First-principles data

PBEsol gives AuInGeSe4 (I-4) a directionally averaged hole effective mass (harmonic mean) of 0.122 m_e.

r2SCAN gives Sc3InAlN5 (R3m, rhombohedral) a directionally averaged hole effective mass (harmonic mean) of 0.652 m_e.

HSE06+D3 predicts that GaBN2 (P-6m2) (at 2 GPa) (remark: doubtful) has a directionally averaged hole effective mass (harmonic mean) of 0.526 m_e.

PBEsol gives TaNbO5 (Pm, monoclinic) ((001) biaxial strain, ε∥ = +2.4%, ε⊥ = 0) (remark: doubtful) a directionally averaged hole effective mass (harmonic mean) of 2.232 m_e.

r2SCAN gives lanthanum arsenate (LaAsO4) (I4_1/amd, tetragonal) (remark: doubtful) a directionally averaged hole effective mass (harmonic mean) of 1.828 m_e.

AK13 gives α-cristobalite GeO2 (P41212) (+0.8% biaxial strain in the (100) plane) a directionally averaged hole effective mass (harmonic mean) of 3.597 m_e.

PBEsol predicts that CsClF6 (R-3, rhombohedral) (remark: doubtful) has a directionally averaged hole effective mass (harmonic mean) of 3.889 m_e.

TASK predicts that B3P2As (Pmm2, orthorhombic) has a directionally averaged hole effective mass (harmonic mean) of 0.225 m_e.

rev-vdW-DF2 predicts that fluorine (F) (I4/m, tetragonal) (remark: doubtful) has a directionally averaged hole effective mass (harmonic mean) of 5.691 m_e.

HSE06 gives NaSc2SbO6 (R3, rhombohedral) (remark: doubtful) a directionally averaged hole effective mass (harmonic mean) of 4.445 m_e.

PBEsol predicts that ScGa5B2N8 (P3m1, trigonal) (at the lattice parameters of ScAl5B2N8) has a directionally averaged hole effective mass (harmonic mean) of 0.730 m_e.

PBEsol gives PbLaAlS4 (P2_1/m, monoclinic) (remark: doubtful) a directionally averaged hole effective mass (harmonic mean) of 0.792 m_e.

PBEsol gives Ruddlesden-Popper barium orthostannate (I4/mmm, tetragonal) (+2% strain along [110], no Poisson relaxation) (remark: doubtful: two programs disagree under PBEsol) a directionally averaged hole effective mass (harmonic mean) of 1.833 m_e.

r2SCAN predicts that Li2AgF3 (P-3m1) (at 3 GPa) (remark: doubtful: two programs disagree under PBEsol) has a directionally averaged hole effective mass (harmonic mean) of 2.834 m_e.

r²SCAN+D3(BJ)-ATM gives C8H12O4 (P-1) (at 8 GPa) a directionally averaged hole effective mass (harmonic mean) of 1.913 m_e.

PBEsol predicts that LaCu2BiO2S2 (Cmm2, orthorhombic) (remark: doubtful) has a directionally averaged hole effective mass (harmonic mean) of 1.435 m_e.